Simulation summary

With the study of adsorption in HSE06 (starting from r2SCAN+rVV10's structures), we obtain for the (111) surface of Ag7Sn [Fm-3m] a HSE06 adsorption energy of COOH of 0.16 eV, an adsorption energy of COOH relative to that of HCOO at the HSE06 level of 0.792 eV and a HSE06 adsorption energy of HCOO of -0.63 eV. With the study of adsorption in HSE06 (starting from r2SCAN's structures), we obtain for the (130) surface plane of Ni7Ca2P4 [Pmn2_1] a HSE06 adsorption energy of COOH of -1.86 eV, an adsorption energy of COOH relative to that of HCOO at the HSE06 level of 0.49 eV and a HSE06 adsorption energy of HCOO of -2.35 eV. With the study of adsorption in HSE06 (starting from r2SCAN+rVV10's structures), we obtain for the (20-1) surface plane of Sn3AgBa3 [C2/m] a HSE06 adsorption energy of COOH of -1.25 eV, an adsorption energy of COOH relative to that of HCOO at the HSE06 level of 1.280 eV and a HSE06 adsorption energy of HCOO of -2.53 eV. Calculations on the (112) surface plane of Cu2PrGe2 [I4/mmm] with the study of adsorption in HSE06 (starting from r2SCAN's structures) yield a HSE06 adsorption energy of COOH of -1.24 eV, a HSE06 adsorption energy of HCOO of -2.20 eV and an adsorption energy of COOH relative to that of HCOO at the HSE06 level of 0.957 eV.